Simulation summary

Crystal  System  Functional  Remark  ΔE of dissociation at 0 K [eV]
the gas-phase dissociation Ru(allyl)Br(CO)3⁺ → Ru(allyl)Br(CO)2 + CO⁺  -  ωB97M-V//ωB97X-D3(BJ)  not checked against measurements  7.36
the gas-phase dissociation GeH2(CF3)⁺ → GeH(CF3)⁺ + H  -  ωB97M-V//ωB97X-D3(BJ)  not checked against measurements  3.31
dissociation of gaseous Co(OH)2⁻ into Co(OH) and OH⁻  -  ωB97M-V//ωB97X-D3(BJ)  not checked against measurements; spin-contaminated  3.83
the gas-phase dissociation W(iPr)F5⁺ (in loosely held pieces) → WF5 + iPr⁺  -  ωB97M-V//ωB97X-D3(BJ)  not checked against measurements; DFT may falsely share the charge between the ion's pieces  0.45
gas-phase elimination of an atomic chlorine anion from SiCl3(O2CH)⁻ to leave SiCl2(O2CH)  -  ωB97M-V//ωB97X-D3(BJ)  not checked against measurements  1.99
W(C2H4)(CO)3⁺ + CO dissociation channel of isolated W(C2H4)(CO)4⁺  -  ωB97M-V//ωB97X-D3(BJ)  not checked against measurements; far from the other functionals  1.67
gas-phase dissociation Zn(NHtBu)⁺ → Zn + NHtBu⁺ (rearranged)  -  ωB97M-V//ωB97X-D3(BJ)  not checked against measurements; the ion is at best metastable  -1.75
dissociation of gaseous TaH2Cl⁺ into TaHCl and H⁺  -  ωB97M-V//ωB97X-D3(BJ)  not checked against measurements; a ground state's spin is unsure  8.97
gas-phase elimination of an atomic oxygen anion from CrOCl3⁻ to leave CrCl3  -  ωB97M-V//ωB97X-D3(BJ)  not checked against measurements; unsure, as CCSD(T) disagrees  6.69
the gas-phase dissociation Ni(CO)2(PMe3)⁺ → Ni(CO)2⁺ + PMe3  -  ωB97M-V//ωB97X-D3(BJ)  not checked against measurements; far from the other functionals; the double hybrid and the other functionals disagree  2.28
gas-phase elimination of an atomic iodine anion from GaF2I⁻ to leave GaF2  -  ωB97M-V//ωB97X-D3(BJ)  not checked against measurements  1.85
gas-phase bond cleavage of the GeN cation yielding Ge + N⁺  parent molecule: germanium mononitride  ωB97M-V//ωB97X-D3(BJ)  not checked against measurements; an atom's spin-orbit lowering may be too small  8.80
gas-phase dissociation RuMeF3⁺ (rearranged) → RuF3 + CH3⁺  -  ωB97M-V//ωB97X-D3(BJ)  not checked against measurements; a ground state's spin is unsure; spin-contaminated; lacks the spin-orbit correction  2.06
gas-phase dissociation 4-FC6H4NH2⁺ → C6H5FN (SMILES [NH]c1ccc(F)cc1) + H⁺  parent molecule: 4-fluoroaniline  ωB97M-V//ωB97X-D3(BJ)  not checked against measurements  9.71
gas-phase dissociation Si(iPr)Cl2⁻ → Si(iPr)Cl + Cl⁻  -  ωB97M-V//ωB97X-D3(BJ)  not checked against measurements  2.07
gas-phase dissociation CuCl(NCMe)⁺ → Cu(NCMe)⁺ + Cl  NCMe: acetonitrile  ωB97M-V//ωB97X-D3(BJ)  not checked against measurements; unsure, as CCSD(T) disagrees; the double hybrid and the other functionals disagree  1.81
the gas-phase dissociation SiOF⁻ → SiO⁻ + F  -  ωB97M-V//ωB97X-D3(BJ)  not checked against measurements  6.47
the gas-phase dissociation MoO(OMe)2⁺ → Mo(OMe)2 + O⁺  -  ωB97M-V//ωB97X-D3(BJ)  not checked against measurements; a ground state's spin is unsure  13.13
the gas-phase dissociation MoCl2(PMe3)⁺ → MoCl(PMe3)⁺ + Cl  -  ωB97M-V//ωB97X-D3(BJ)  not checked against measurements  3.64
gas-phase dissociation Mo(PhEt)(CO)⁺ → Mo(CO)⁺ + PhEt  PhEt: ethylbenzene  ωB97M-V//ωB97X-D3(BJ)  not checked against measurements  2.80
gas-phase dissociation CoCp(CO)(PH3)⁺ → CoCp(PH3)⁺ + CO  -  ωB97M-V//ωB97X-D3(BJ)  not checked against measurements; the double hybrid and the other functionals disagree  1.21
gas-phase elimination of an atomic chlorine anion from CCl2⁻ to leave CCl  -  ωB97M-V//ωB97X-D3(BJ)  not checked against measurements  1.30
gas-phase elimination of an atomic hydrogen anion from InH3(CO)⁻ to leave InH2(CO)  -  ωB97M-V//ωB97X-D3(BJ)  not checked against measurements  2.90
gas-phase dissociation GeF4(NMe3)⁻ → GeF4⁻ + NMe3  -  ωB97M-V//ωB97X-D3(BJ)  not checked against measurements  0.24